Computed values

| crystal | case | theory | remark | result |
|---|---|---|---|---|
| bare Pt(111) surface | C atom (in C9H15Pt; bonded to H, 2 C and Pt; one of 2 alike) of the adsorbed product of the step Pt(MeCp)Me3 → C9H15Pt* + H* (Pt(MeCp)Me3 dissociates at a C-H bond of the ring's methyl), surface concentration Γ = 0.94 nm⁻² | r2SCAN+rVV10 | the program warned about the relaxation's electronic state; the product may have lower forms | bond length d(C-H) 1.08 Å; length of the shortest carbon–carbon bond 1.41 Å; max. C-C bond distance 1.46 Å; bond length d(C-Pt) 2.31 Å; height along the surface normal, measured from the adsorbate-free slab's topmost heavy atom 2.7 Å |
| (100) surface of Si0.5Ge0.5 with each dimer capped by OH at silicon and H at germanium, the groups alternating sides along the row | C atom (in C2H4; bonded to 2 H and C, and to Ge of the surface) of reacted C2H4 (inserted into a surface Ge-Si bond), surface concentration Γ = 0.82 nm⁻² | r2SCAN+rVV10 | one random arrangement of the alloy; other products may be lower | bond length d(C-H) 1.09 Å; bonded C–C distance 1.52 Å; d(C–Ge_surf) 1.98 Å; height along the surface normal, measured from the adsorbate-free slab's topmost heavy atom 0.1 Å |